DFT results

reduced-density amorphous InGaZnO4 (ρ = 5.24 g cm⁻³), Zn atom (neighbours O at 1.85, 1.86 and 1.90 Å; nearest metal Ga at 3.10 Å; 2.3 Å from the defect) at an O vacancy (charge +2; the missing O was bonded to 2 Ga and 1 Zn; nearest metals Zn at 2.3 Å, Ga at 2.5 Å, Ga at 2.7 Å, In at 3.3 Å and Ga at 3.8 Å)
functional: HSE06 on r2SCAN geometries
remark: such values missed their lab check; a learned potential made the glass; includes a lasting rearrangement of the glass
⁶⁷Zn quadrupolar coupling constant C_Q: 57.5 MHz
quadrupolar asymmetry parameter ηQ: 0.18